Simulation summary

Compound  System  Method  Remark  Reaction energy from total electronic energies [eV]  Reaction free energy at 200 °C with each gas at 1 bar [eV]  Reaction free energy at 300 °C with each gas at 1 bar [eV]  Reaction free energy at 400 °C with each gas at 1 bar [eV]
the reaction Ru(dmbd)(CO)3(g) + 15 H2O(g) → Ru(s) + 9 CO2(g) + 20 H2(g)  dmbd: 2,3-dimethylbutadiene  r2SCAN+rVV10//rev-vdW-DF2  this method missed its lab check, putting depositions too far uphill  8.28  -1.75  -3.10  -4.50
reaction Mo(acac)3(g) + 9/2 HCHO(g) → Mo(s) + 9/2 C2H2(g) + 21/2 CO(g) + 21/2 H2(g)  acac: acetylacetonate  rev-vdW-DF2  this method missed its lab check, putting depositions too far uphill  23.09  6.60  3.76  0.91
reaction Rh(CH2CHCHCH2)Cp(g) + 47/4 O2(g) → Rh(s) + 9 CO2(g) + 11/2 H2O(g)  -  optB88-vdW//rev-vdW-DF2  this method missed its lab check, putting depositions too far uphill  -50.10  -50.65  -50.85  -51.04